Simulation summary

r2SCAN with HSE06 band edges gives interstitial P in chalcopyrite CdGeP2 [I-42d] (in the growth that favours it most) a midgap formation energy of 2.70 eV.
r2SCAN with HSE06 band edges gives a Si monovacancy in orthorhombic Ag2HgSiS4 [Pmn21] (at the allowed chemical potentials that minimize its formation energy) (remark: further charges may be stable) a midgap formation energy of 1.89 eV.
r2SCAN with HSE06 band edges predicts that a F atom occupying a S lattice site in alpha-zinc thioaluminate (at the allowed chemical potentials that minimize its formation energy) (remark: further charges may be stable) has a midgap formation energy of 0.91 eV.
r2SCAN+rVV10 with HSE06 band edges predicts that a Li atom occupying a Mg lattice site in trigonal CaMg2Bi2 [P-3m1] (at the allowed chemical potentials that minimize its formation energy) has a midgap formation energy of -0.26 eV.
r2SCAN with HSE06 band edges gives a Ta monovacancy in wolframite-type scandium tantalate [P2/c] (at the allowed chemical potentials that minimize its formation energy) (remark: further charges may be stable) a midgap formation energy of 5.43 eV.
r2SCAN with HSE06 band edges gives a Sn atom occupying a Si lattice site in sinoite (disilicon dinitride oxide) (at the allowed chemical potentials that minimize its formation energy) a midgap formation energy of 3.05 eV.
r2SCAN+rVV10 with HSE06 band edges gives a Li atom occupying a Zn lattice site in orthorhombic Zn(NH3)CO3 [Pna21] (assuming phase equilibrium with the bulk decomposition products) (remark: further charges may be stable) a midgap formation energy of 1.19 eV.
r2SCAN+rVV10 with HSE06 band edges gives a Se monovacancy in monoclinic Zr2SeS3 [C2/m] (at the allowed chemical potentials that minimize its formation energy) (remark: further charges may be stable) a midgap formation energy of 0.79 eV.